Computed values

Phosphorus at an interstitial site in ordered PbZr$_{0.5}$Ti$_{0.5}$O$_{3}$ (R3m, rhombohedral) was studied in HSE06 (remark: the guest may have taken a host atom's site), where its distance from the P atom to its nearest neighbour, Ti (charge -3) equals 2.38 Å.